VTiS4 (I41md) by GGA-PBEsol (remark: doubtful: the cell and its end members may not have kept one structure) → energy of mixing from TiS2 and VS2 in the P42/mnm structure 15.32 meV/atom